First-principles data

- interstitial O$_2$ in a-InGaZnO with In:Ga:Zn = 3:2:1, void-adjacent site where it sits as triplet O$_2$ in charge state 0, neither O bonded to a metal: DD-PBE0 (remark: a learned potential made the glass; not checked against measurements, and a related check on crystals missed; one site in one model) effective Hubbard correlation energy U of the defect 0.17 eV
- O interstitial in low-density amorphous InGaZnO$_4$ (5.53 g/cm³), at a site where it rests at charge 0 as a peroxide ion, with O bonded to Zn at 2.00 Å, Ga at 2.05 Å, In at 2.38 Å, and O bonded to Zn at 1.97 Å, Zn at 2.11 Å: HSE06 (relaxed in HSE06) (remark: a learned potential made the glass; not checked against measurements, and a related check on crystals missed; one site in one model; includes a lasting rearrangement of the glass) effective Hubbard correlation energy U of the defect -0.71 eV
- interstitial O in amorphous In-Ga-Zn oxide (In:Ga:Zn = 5:1:6), at a site where it rests at charge 0 as a peroxide ion, with O bonded to In at 2.20 Å, In at 2.28 Å, In at 2.55 Å, and O bonded to In at 2.23 Å, In at 2.28 Å, Zn at 2.40 Å: HISS (remark: a learned potential made the glass; not checked against measurements, and a related check on crystals missed; a single hole may be bound too weakly; one site in one model; includes a lasting rearrangement of the glass) effective Hubbard correlation energy U of the defect -1.79 eV
- O interstitial in amorphous In-Ga-O (In:Ga = 3:1), at a site where it rests at charge 0 as a peroxide ion, with O bonded to In at 2.18 Å, In at 2.20 Å, In at 2.37 Å, and O bonded to Ga at 2.14 Å, In at 2.19 Å: hybrid DFT (HSE06) (remark: a learned potential made the glass; not checked against measurements, and a related check on crystals missed; a single hole may be bound too weakly; one site in one model) effective Hubbard correlation energy U of the defect -1.56 eV
- interstitial H near the interface of SiO2 on the polar faces of 4H-SiC, 1.0 Å into the 4H-SiC from interface 1, the Si face, (0001), of 4H-SiC against SiO2, bonded to 1 C + 1 Si at charge +1, bonded to 3 Si at charge -1: TASK (remark: one site in one model; its depth differs with its charge; the same calculation in HSE06 missed its lab check) effective correlation energy U_eff at charge state 0 -1.37 eV
- interstitial O$_2$ molecule in a-InGaO with In:Ga = 2:1, at the edge of a void, where it stays an S = 1 O$_2$ molecule at net charge 0, one O with no metal neighbor and the other attached to In at 2.62 Å: HISS (remark: a learned potential made the glass; not checked against measurements, and a related check on crystals missed; one site in one model) effective Hubbard correlation energy U of the defect -0.16 eV
- oxygen vacancy (V_O) in the vicinity of the Al$_2$O$_3$/Al$_{0.25}$Ga$_{0.75}$N(0001) interface, interface 2, Al$_{0.25}$Ga$_{0.75}$N (000-1) (N face)/amorphous Al$_2$O$_3$, d = 3.9 Å into the Al$_2$O$_3$, site bonded to 4 Al atoms: hybrid DFT (HSE06) (remark: one site in one model; a lower structure may be missing; this method missed its lab check) effective correlation energy U_eff at charge state +1 -1.16 eV
- N_O in amorphous In-Ga-Zn-O (In:Ga:Zn = 3:1:1), where the host O had one 2.07 Å bond to Zn and three bonds to In of 2.12, 2.16 and 2.22 Å: DFT (r2SCAN) (remark: a learned potential made the glass; not checked against measurements, and a related check on crystals missed; a single hole may be bound too weakly; one site in one model) effective Hubbard correlation energy U of the defect -0.25 eV
- interstitial O atom in the vicinity of the a-Al$_2$O$_3$/a-InGaZn$_4$O$_7$ interface, host a-Al$_2$O$_3$, depth from interface 2: 5.4 Å, bonded neighbors: 1 O at q = +2, 4 Al at q = -2: TASK (remark: one site in one model; the defect moves or rebonds away from this site; the same calculation in HSE06 missed its lab check) effective correlation energy U_eff at charge state +1 -0.05 eV
- O interstitial in amorphous In-Ga-O (In:Ga = 1:1), at a site where it rests at charge 0 as a peroxide ion, with O bonded to In at 2.24 Å, In at 2.39 Å, In at 2.63 Å, and O bonded to In at 2.13 Å, In at 2.17 Å, Ga at 2.34 Å: DD-PBE0 (remark: a learned potential made the glass; not checked against measurements, and a related check on crystals missed; a single hole may be bound too weakly; one site in one model; a lower form of another sort isn't counted) effective Hubbard correlation energy U of the defect -0.99 eV
- N on O's site in amorphous Ga-Zn oxide (Ga:Zn = 5:1), at an O site originally bonded to Ga at 1.90 Å, Ga at 1.92 Å, Zn at 2.01 Å, Zn at 2.12 Å: HISS (remark: a learned potential made the glass; not checked against measurements, and a related check on crystals missed; a single hole may be bound too weakly; one site in one model) effective Hubbard correlation energy U of the defect -0.36 eV
- amorphous indium gallium zinc oxide (In:Ga:Zn = 1:3:6 in atomic ratio) with interstitial oxygen, at a site where it rests at charge 0 as a peroxide ion, with O bonded to Ga at 1.93 Å, Ga at 1.95 Å, and O bonded to Zn at 1.97 Å, Zn at 2.05 Å: DD-PBE0 (remark: a learned potential made the glass; not checked against measurements, and a related check on crystals missed; a single hole may be bound too weakly; one site in one model; includes a lasting rearrangement of the glass) effective Hubbard correlation energy U of the defect -0.18 eV